| Compound | Space group | Theory | Magnetic moment per atom [Bohr magnetons per atom] |
|---|---|---|---|
| trigonal FeCo4Si | P3m1, trigonal | r2SCAN | 1.61 |
| trigonal Sr2LaZnTe2 | P-3m1, trigonal | r2SCAN | 0.00 |
| cubic Lu3HfCu4Sn4 | P-43m, cubic | r2SCAN | 0.00 |
| orthorhombic TlTa3O8F2 | Cmmm, orthorhombic | HSE06 | 0.00 |